Q: What does DFT-PBEsol give for cubic In2Pd6B [Fm-3m, cubic] (remark: without LO-TO splitting)?
A: The top optical phonon is 586 cm⁻¹.

Task: estimate the DFT-r2SCAN result for monoclinic Pt3Ag2Cu2 [C2/m, monoclinic] (remark: without LO-TO splitting).
Answer: top optical phonon 192 cm⁻¹

Task: estimate the SevenNet-l3i5 (machine-learned potential) result for tetragonal ordered Pd5Al0.5Ga0.5As [I4/mmm, tetragonal] (remark: without LO-TO splitting).
Answer: top optical phonon 271 cm⁻¹

Task: estimate the MACE-MPA-0 (machine-learned potential) result for monoclinic In3PbBi [P21/m, monoclinic] (remark: doubtful; without LO-TO splitting).
Answer: top optical phonon 87 cm⁻¹

Q: What does DFT-PBEsol give for orthorhombic ordered Cd0.25Hg0.75S0.25Te0.75 [Amm2, orthorhombic] (remark: without LO-TO splitting)?
A: The top optical phonon is 220 cm⁻¹.

Task: estimate the MACE-MPA-0 (machine-learned potential) result for trigonal Mn2Co3Al [P-3m1, trigonal] (remark: without LO-TO splitting).
Answer: top optical phonon 338 cm⁻¹

Task: estimate the rVV10 result for monoclinic C4F12O5Sb2 [C2/c, monoclinic] (remark: without LO-TO splitting).
Answer: top optical phonon 1576 cm⁻¹

Task: estimate the DFT-PBEsol result for Zn3SSeTe [Imm2] (remark: without LO-TO splitting).
Answer: top optical phonon 279 cm⁻¹